DFT results

reaction CH3OH* → CH3* + OH* on Ru(10-15) precovered with 1.2 dmbd per nm², 1.69 nm² cell, dmbd: 2,3-dimethylbutadiene by harmonic transition-state theory on RPBE//rev-vdW-DF2 => log10(k1/s⁻¹), forward step, T = 200 °C -1.4, log10(k1/s⁻¹), forward step, T = 300 °C 1.1, log10(k1/s⁻¹), forward step, T = 400 °C 2.9, 300 °C reverse rate constant per site at unit coverages, log10(k/s⁻¹) -11.9, log10 of the reactive sticking coefficient at 300 °C, neglecting site blocking by the layer -12.7
the reaction Ru(CH3NC(CH3)NCH2)(Me-amd)(CO)2* → Ru(Me-amd)(CO)2* + CH3NC(CH3)NCH2* on Al/Ru-terminated RuAl(110), Me-amd: N,N'-dimethylacetamidinate by harmonic transition-state theory on optB88-vdW//rev-vdW-DF2 (remark: the same calculation in rev-vdW-DF2 missed its lab check on barriers; the barrier may be far too high, as the path may not begin at the reactant's lowest pose) => log10(k1/s⁻¹), forward step, T = 200 °C 4.1, log10(k1/s⁻¹), forward step, T = 300 °C 5.7, log10(k1/s⁻¹), forward step, T = 400 °C 6.8, 300 °C reverse rate constant per site at unit coverages, log10(k/s⁻¹) 0.5